Simulation summary

YCo2Ga (Pmma)
functional: r²SCAN
compression modulus: 99 GPa

Ca15Ge8SiO32 (P1)
functional: r²SCAN
compression modulus: 87 GPa